Calculated properties

Compound, System, Theory, Remark, Result
the aqueous cleavage of the Si-Si bond of SiF3-SiH3 (a cluster model of silicon) by acid hydrolysis with H3O⁺, "3 further explicit waters, etchant at 1 mol/L, associative path", ωB97M-V/SMD//B3LYP-D4, "this method missed its lab check; probably too high, as the hydronium must stay beside the bond", "E_elec(RC) rel. to isolated reactants -22.6 kJ/mol; electronic energy of the first saddle point (Si–O bond making with H transfer) relative to the separated-reactant asymptote 33.0 kJ/mol; adduct-intermediate electronic energy measured from the reactants at infinite separation -6.6 kJ/mol; SCF energy of TS2 relative to the separated reactants, Si-Si bond rupture with H transfer 100.7 kJ/mol; electronic energy of the exit-channel complex relative to the separated-reactant asymptote -115.9 kJ/mol"
scission of the Hf–O linkage in Hf(OH)3–OTi(OH)3 (cluster representing doped or mixed HfO2) by the HF2⁻ anion in water, "3 further explicit waters, etchant at 1 mol/L, a path on which the metal first binds the new group", ωB97M-V/SMD//B3LYP-D4, "this method missed its lab check; includes the metal's uptake of water; the metal may hold too few waters; forms with a further bridge, which can be much lower, were left out", "E_elec(RC) rel. to isolated reactants -155.0 kJ/mol; electronic energy change from the separated reactants to the second transition state, in which a new Hf–F bond is formed -164.2 kJ/mol; E(TS3) − E(separated reactants) for the step with 2 H transfers -166.5 kJ/mol"
reaction of HBr with Cd(OH)(H2O)2–SH (model compound for CdS) that cleaves the Cd–S linkage in aqueous solution, "3 further explicit waters, etchant at 1 mol/L, its parts already together, a path on which the metal first binds the new group", ωB97M-V/SMD//B3LYP-D4, this method missed its lab check; includes the metal's uptake of water; the metal may hold too few waters, "E_elec(RC) rel. to isolated reactants -148.3 kJ/mol; relative electronic energy of TS1 (Cd–Br bond forming, separated reactants = 0) -139.9 kJ/mol; electronic energy of the intermediate (bond intact, new non-water ligand on the metal) relative to separated reactants -169.9 kJ/mol; TS2 electronic energy (Cd-S bond breaks, vs. free reactants) -108.7 kJ/mol; electronic energy of the exit-channel complex relative to the separated-reactant asymptote -109.0 kJ/mol"
F⁻-induced scission of the Zr–O bond of ZrF3-OSi(OH)3 (a model cluster for Zr silicate) in water, "3 further explicit waters, etchant at 1 mol/L, a path on which the metal first binds the new group", ωB97M-V/SMD//B3LYP-D4, "this method missed its lab check; includes the metal's uptake of water; the metal may hold too few waters; forms with a further bridge, which can be much lower, were left out", "E_elec(RC) rel. to isolated reactants -169.5 kJ/mol; relative electronic energy of TS1 (Zr–F bond forming, separated reactants = 0) -142.5 kJ/mol; electronic energy of the first intermediate (bond intact, new non-water ligand on the metal) relative to the separated reactants -194.2 kJ/mol; TS2 electronic energy (2 × H transfer, vs. free reactants) -140.4 kJ/mol; relative electronic energy of intermediate 2 with the bond uncleaved and a new ligand other than water at the metal center (separated reactants = 0) -160.0 kJ/mol; electronic energy of the exit-channel complex relative to the separated-reactant asymptote -167.4 kJ/mol"
the aqueous cleavage of the Si-Si bond of SiH2(SiH3)-SiH3 (a cluster model of silicon) by HF2⁻, "1 further explicit water, etchant at 1 mol/L, associative path", ωB97M-V/SMD//B3LYP-D4, "this method missed its lab check; with so few waters the separated reactants lie too high, so the etchant seems too reactive", "E_elec(RC) rel. to isolated reactants -13.2 kJ/mol; relative electronic energy of TS1 (Si–F bond forming, separated reactants = 0) 13.4 kJ/mol; adduct-intermediate electronic energy measured from the reactants at infinite separation 8.3 kJ/mol; ΔE(TS2) relative to separated reactants, Si-Si bond cleavage with 2 H transfers 75.5 kJ/mol; electronic energy of the exit-channel complex relative to the separated-reactant asymptote -119.7 kJ/mol"
the aqueous cleavage of the Ti-O bond of Ti(OH)F2-OTi(OH)3 (a cluster model of TiO2) by water, "3 further explicit waters, in pure water, hydrolysis", ωB97M-V/SMD//B3LYP-D4, "this method missed its lab check; includes the metal's uptake of water; the metal may hold too few waters; forms with a further bridge, which can be much lower, were left out", E_elec(RC) rel. to isolated reactants -92.4 kJ/mol; electronic energy of the Ti–O bond-breaking TS with respect to the isolated reactants -53.2 kJ/mol; electronic energy of the exit-channel complex relative to the separated-reactant asymptote -65.0 kJ/mol
aqueous cleavage of the Si-H bond of SiH(CH3)2-H (a cluster model of hydrogen-rich SiC or SiCO) by water, "3 further explicit waters, in pure water, direct path with no adduct", ωB97M-V/SMD//B3LYP-D4, this method missed its lab check, "E_elec(RC) rel. to isolated reactants -15.4 kJ/mol; electronic energy of the transition state relative to the separated reactants, Si-O forms, Si-H breaks and 4 H transfers 113.8 kJ/mol; electronic energy of the exit-channel complex relative to the separated-reactant asymptote -72.1 kJ/mol"
reaction of H3PO4 with Y(OH)2(H2O)–OY(OH)2(H2O) (model compound for Y2O3) that cleaves the Y–O linkage in aqueous solution, "3 further explicit waters, etchant at 1 mol/L, a path on which the metal first binds the new group", ωB97M-V/SMD//B3LYP-D4, "this method missed its lab check; includes the metal's uptake of water; the metal may hold too few waters; forms with a further bridge, which can be much lower, were left out", "E_elec(RC) rel. to isolated reactants -250.7 kJ/mol; electronic energy of the first intermediate (bond intact, new non-water ligand on the metal) relative to the separated reactants -273.5 kJ/mol; TS2 electronic energy relative to the reactant asymptote, Y-O formation with H transfer -228.7 kJ/mol; electronic energy of the third transition state (Y–O bond breaking) with respect to the separated reactants -233.7 kJ/mol"